DFT results

[HSE06] UBiTe (space group P4/nmm), (100) surface, 8.7 Å film: density of states within about 0.2 eV of the Fermi level = 0.322 states/eV per atom, spin polarisation near the Fermi level = 28.23 %, largest spin moment on one atom = 2.641 μB
[SG4] ZrNi2Al5 (space group I4/mmm): density of states within about 0.2 eV of the Fermi level = 0.309 states/eV per atom
[r2SCAN] CoPd2Al3 (space group P4/mmm): density of states within about 0.2 eV of the Fermi level = 0.343 states/eV per atom, spin polarisation near the Fermi level = 7.30 %, largest spin moment on one atom = 0.711 μB
[PBEsol] Ni8SnAs2(100) (space group P-1), d_slab = 4.1 Å: density of states within about 0.2 eV of the Fermi level = 0.892 states/eV per atom